Calculated properties

| compound | symmetry | method | free-carrier plasma frequency [eV] | root-mean-square Fermi velocity [×10⁵ m/s] | λ × ρ_0 [×10⁻¹⁶ Ω m²] |
|---|---|---|---|---|---|
| Ta6FeIn | Pm-3 | r2SCAN | 3.16 | 2.69 | 14.6 |